According to r2SCAN+rVV10, the band of the symmetric Co-C stretch of CH bonded to two C and Co (one mode per cell) at the reacting site after the step CoCp(CO)2 → Co(C5H5)(CO)* + CO* on bare Rh(111) (1.0 nm² cell) (remark: the product may have lower forms) has a mean length of the stretching bonds of 2.057 Å, a Cartesian force constant between the bond's two atoms (along the bond) of 5.5 eV/Å² and a share of the named motion in the band of 67 %.

At the ωB97M-V/C-PCM//B3LYP-D4 level, the Ge-O bond-breaking step in wet etching of GeO2 (modeled by the Ge(OH)3-OGe(OH)3 cluster) by liquid water (1 further explicit water, in pure water, associative path) (remark: this method missed its lab check; in ωB97M-V/SMD it lies below a neighboring minimum, so is no barrier from that side) shows a Gibbs energy of the first transition state relative to the separated reactants (Ge-O forms, 25 °C) of 21.9 kJ/mol.

According to optB88-vdW on rev-vdW-DF2 geometries, an ordered monolayer of the phosphonic acid C6H7O3P (R-PO(OH)2 → RPO3H* + ½ H2, R = phenyl) on bare Ni(111) substrate (3.21 molecules per nm², 1 per cell) (remark: this kind of calculation missed its lab check; such changes were mostly too negative; noisy by about 0.05 eV) has a change in work function on coating of -1.58 eV.

According to harmonic transition-state theory on r2SCAN+rVV10//rev-vdW-DF2, the loss of one F atom from adsorbed SiF3I to the Co/Si-terminated CoSi2(110) surface, leaving SiF2I* and F* (remark: the same calculation in rev-vdW-DF2 missed its lab check on barriers; the path may rise further; only an estimate, as no saddle converged) has a log10 of the forward rate constant in s⁻¹ (200 °C) of 9.2, a log10 of the forward rate constant in s⁻¹ (300 °C) of 9.7, a log10 of the forward rate constant in s⁻¹ (400 °C) of 10.0, a log10 of the backward rate constant in s⁻¹ (300 °C, per site at unit coverages) of 1.4 and a log10 of the reaction probability per collision from the gas (300 °C) of -1.9.

According to RPBE//rev-vdW-DF2, the reaction Al(C2H5)3I* → Al(C2H5)2I* + C2H5* on Al/Cu-terminated η2-CuAl(001) (axes b < c < a) has an activation barrier from the adsorbed reactant of 0.30 eV.

According to r2SCAN+rVV10, the band of the antisymmetric deformation of CH3 bonded to N (mixed with the antisymmetric deformation of CH3 bonded to Si; 4 modes per cell) at the reacting site after the step SiMe3(NMe2) → SiMe3* + NMe2* on bare (100) facet of MgO (1.4 nm² cell) (remark: such values missed their lab check in r2SCAN+rVV10; the product may have lower forms) has a harmonic wavenumber (intensity-weighted mean) of 1493 cm-1 and a harmonic wavenumber with D in place of H of 1077 cm-1.

According to r2SCAN+rVV10//rev-vdW-DF2, the reaction MoO2(acac)2* + H* → MoO2(acac)* + Hacac* on Mo(111) (Hacac: acetylacetone (enol), acac: acetylacetonate) (remark: this method puts whole depositions too far uphill) has a reaction energy (each species adsorbed separately) of -0.18 eV.

According to r2SCAN molecular dynamics, the recoil ejection of SiO2(OH)2 from the surface of Si0.5Ge0.5(100)-(2×1) with one H on each dimer atom, then O added at 13.1 per nm² (kick along the outward normal to the group SiO2(OH)2 as a whole with ligands that it shared with its neighbours, which has 1 O-Ge and 1 O-Si bonds to the surface and whose Si lies 1.80 Å below the highest atom, 1.22 nm² cell at 0 K, one trajectory after a recoil of 12.43 eV) (remark: may be off, as the trajectory didn't conserve energy well) has a gain in potential energy (at 184.32 fs) of 9.35 eV.

At the PBEsol on r2SCAN geometries level, interstitial V in amorphous Ru37Ta37N26 (relaxed from the largest voids, mean over sites) (remark: not checked against measurements; a learned potential made the glass) shows a solution energy (against bulk V) of -0.35 eV.

At the RPBE//r2SCAN+rVV10 level, the reaction GaCl(g) → GaCl* (adsorption of a growth species) on bare AlAs(110) (1.36 nm² cell) (remark: not checked against measurements) shows an adsorption energy (negative if bound) of -0.84 eV.

According to RPBE, Cu diffusion along the (10-11)[1-210] symmetric tilt grain boundary in hcp Ru (remark: the same calculation in r2SCAN missed its lab check) has a segregation energy from its most stable site in bulk Ru (negative if bound) of -0.47 eV.

According to HSE06-D3(BJ)//r2SCAN+rVV10 with a CCSD(T) cluster correction, the reaction O-H* + O-SnMe3* → (O)2SnMe2* + CH4 (later ligand exchange; following O-H* + SnMe4 → O-SnMe3* + CH4; the grafted Sn is bonded to one O of the surface) on a-SiO2 (4.1 OH/nm²) (1.45 nm² cell) (remark: not checked against measurements; may be largely strain; one patch of a glass that a learned potential made) has a reaction energy (to the separated products) of -0.26 eV, a reaction energy (to the adsorbed products, before desorption) of -0.49 eV and a desorption energy of the gaseous product of 0.23 eV.

According to r²SCAN, the Si–Cu complex (Si(Hf)–Cu(i)) in monoclinic hafnia (charge 0, C1 symmetry, local vibrational mode: the 2nd highest of 2, mainly a stretch of O-Si) has a share of the mode's kinetic energy (on an O 1.64 Å from the defect's Si, the higher in share of 2 such) of 0.53, a share of the mode's kinetic energy (on an O 1.64 Å from the defect's Si, the lower in share of 2 such) of 0.23 and a share of the mode's kinetic energy (on the defect's Si) of 0.17.

According to r2SCAN molecular dynamics, the recoil ejection of AlF from the surface of rearranged form of amorphous Al2O3 with F, then modified (O replaced by 2 F: 0.9 per nm²) (kick along the outward normal to the group AlF as a whole with ligands that it shared with its neighbours, which has 3 Al-O, 1 Al-F and 1 F-Al bonds to the surface and whose Al lies 3.95 Å below the highest atom, 1.11 nm² cell at 0 K, one trajectory after a recoil of 27.5 eV) (remark: a learned potential made the glass) has a gain in potential energy (at 56.03 fs) of 15.38 eV, a gain in potential energy (at 69.13 fs) of 16.20 eV, a gain in potential energy (at 82.38 fs) of 16.30 eV, a gain in potential energy (at 97.37 fs) of 16.91 eV and a gain in potential energy (at 114.3 fs) of 17.04 eV.

At the r²SCAN level, a free-standing 2.9 nm thick (0001) film of rhenium (Re) in P63/mmc, No. 194 (13 atomic layers) shows a relaxed interlayer spacing (layers 1 and 2 from the top) of 2.087 Å, a relaxed interlayer spacing (layers 2 and 3 from the top) of 2.317 Å and a relaxed interlayer spacing (layers 3 and 4 from the top) of 2.171 Å.

At the ωB97M-V/SMD//B3LYP-D4 with 12 explicit outer waters level, [Zr(C6H4NO2)(OH)(H2O)5]²⁺(aq) (dodecahedral, singlet, ligand bound by 1 carboxyl O and 1 ring N; ligand, in any protonation state: picolinate) shows a total intrinsic atomic orbital charge on the outer waters of 0.49 e.